Calculated properties

| Compound | Symmetry | Case | Theory | Remark | Result |
|---|---|---|---|---|---|
| Rh | Fm-3m | cleavage through a sheet of Ag on Rh sites in the (111) plane, 4.0 Ag per nm² or 1 per 4 primitive cells of the plane, neutral cell, cut between atomic planes 2.19 Å apart | r2SCAN+rVV10 on r2SCAN geometries | not checked against measurements; r2SCAN probably overstates the clean faces' magnetism | relaxed work of separation (both faces together) 4.66 J/m² |
| amorphous oxide with a metal composition of In:Ga:Zn = 2:1:3 | - | Ga atom (bonded to 4 O at 1.80 to 1.89 Å), pristine, quenched model 6 | r²SCAN | such values missed their lab check; a learned potential made the glass | quadrupole coupling C_Q of ⁷¹Ga 17.1 MHz; field-gradient asymmetry η 0.76 |
| β-SiC | - | Cu_Si, 3C polytype, charge 0, spin 3/2, about Td symmetry, nucleus: Cu with 4 C at 2.01 Å, part of the defect and with the most spin | PBEsol on HSE06 geometries | not checked against measurements | quadrupole coupling eQVzz/h of ⁶³Cu 0.00 MHz |
| diamond cubic Si | Fd-3m, cubic | Ga_Si–S_Si complex, charge 0, spin 1/2, about C3v symmetry, nucleus: Si with 4 Si at 2.36 to 2.37 Å, 5.88 Å from the atom with the most spin, mean of 6 alike | PBEsol on HSE06 geometries | probably depends on the cell's size; the isotropic part lacks core polarization | isotropic ²⁹Si hyperfine coupling a -19.5 MHz; axial ²⁹Si hyperfine coupling b (A∥ = a + 2b) -0.43 MHz |